First-principles data

| Formula | Case | Functional | Remark | Core-level N 1s binding energy (from the vacuum level of the adsorbate-free surface, calibrated to one measured line) [eV] | Core-level N 1s binding-energy shift (relative to the substrate's own line) [eV] |
|---|---|---|---|---|---|
| β-Si3N4(0001) with 6.0 F and 6.0 NH per nm² | surface N atom (bonded to 2 Si, and to F of the adsorbate; 2.8 Å below the adsorbate-free surface's top heavy atom) beside reacted F2 (split into F (on N) and F (on Si)), θ = 0.67 nm⁻² | PBEsol ΔSCF on r²SCAN+rVV10 geometries | its lab check passed, but had no case like this; other products may be lower; less sure, as electrons probably drifted into a level that the hole pulls down | 404.71 | 1.91 |